First-principles data

GaTi4Ge3Te4 (P-42m) by r2SCAN -> ρ_calc 7.01 g/cc, ΔE vs. competing phases 65 meV per atom, cohesive energy per atom 4.12 eV/atom, DOS at the Fermi level 0.37 per eV per atom
barium digermanide (P4332) by PBEsol -> ρ_calc 5.77 g/cc, ΔE vs. competing phases 33 meV per atom; vs observed: BaGe2 (orthorhombic BaSi2 type, Pnma): density 5.14 g/cm³
In8CAs7HS31 (P1) by r2SCAN+rVV10 -> ρ_calc 3.38 g/cc, ΔE vs. competing phases 125 meV per atom, cohesive energy per atom 3.35 eV/atom
TaIO5 (Pm) by r2SCAN -> ρ_calc 6.11 g/cc, ΔE vs. competing phases 59 meV per atom, cohesive energy per atom 4.94 eV/atom